Calculated properties

Task: estimate the rev-vdW-DF2//r2SCAN+rVV10 result for the reaction AlMe3 → AlMe2* + Me* (dissociative adsorption) on bare α-quartz SiO2(0001), closed by siloxane bridges (1.44 nm² cell) (remark: r2SCAN+rVV10 missed its lab check on barriers; another bond may react more easily; may be largely strain).
Answer: activation energy of the backward reaction 0.02 eV

Task: estimate the r2SCAN+rVV10 result for the reaction SnH3* + H* → SnH2* + H2(g) (elimination from an adsorbed fragment; the group's H leaves with the other site's H) at two bonded surface atoms (Si-SnH3 and Si-H) on otherwise passivated Si(110):H surface (cell area 1.25 nm²) (remark: not checked against measurements; the path's product lies well above the lowest).
Answer: reverse energy barrier from the product state before desorption 0.07 eV